Computed values

## Al-adatom (2 × 2) structure of the clean AlN(0001) surface, reaction Al(CH3)3(g) → Al(CH3)2* + CH3* (dissociative adsorption; Al(CH3)2 goes to the Al rest atom and CH3 to the Al adatom) at an adatom and the nearest rest atom (bare Al and bare Al), 1.00 nm² cell
rev-vdW-DF2//r2SCAN+rVV10 results
remark: not checked against measurements
E_ads before reaction (negative = bound): -1.87 eV

## an N vacancy near the interface of HfO2 on GaN(0001), 0.9 Å into the GaN from interface 2, the N face, (000-1), of GaN against HfO2, total charge +2, reaction: H in the N vacancy → the vacancy + H on a nearby anion
HSE06 + transition-state theory with a kT/h prefactor results
remark: one path at one site in one model; not checked against measurements
lg(k_f/s⁻¹), ZPE-corrected, at 125 °C: -12.3
lg(k_f/s⁻¹), ZPE-corrected, at 400 °C: -1.8